Task: estimate the PET-MAD-S 1.6 (machine-learned potential) result for Sc6PAs5 (C2/m).
Answer: formation energy -1.6 eV/atom

Q: What does PET-OMat-S (machine-learned potential) give for Ti$_2$MoGe$_2$Si$_4$ (C222)?
A: The formation energy is -0.4 eV/atom.

Q: What does r2SCAN give for MoRh$_2$Ga (I4/mmm)?
A: The formation energy is -0.3 eV/atom.

Q: What does PBEsol give for YAu3B2 (P6/mmm)?
A: The formation energy is 0.1 eV/atom.

Task: estimate the PBEsol result for CdTi2Mo (P4/mmm).
Answer: formation energy -0.1 eV/atom

Task: estimate the MACE-MPA-0 (machine-learned potential) result for MoMn3Se4 (P-43m).
Answer: formation energy -0.3 eV/atom

Q: What does HSE06 give for delafossite PtCoO$_2$ (remark: doubtful: it includes the strain energy of another functional's geometry)?
A: The formation energy is -1.1 eV/atom.

Task: estimate the SOGGA result for ordered PbHgS$_{0.5}$Te$_{1.5}$ (C2/m) (remark: doubtful: it includes the strain energy of another functional's geometry).
Answer: formation energy -0.1 eV/atom